Computed values

crystal & symmetry & method & formation energy [eV per atom] \\
\hline
Ba2Ge3Si & R32 & r2SCAN+rVV10 & -0.57 \\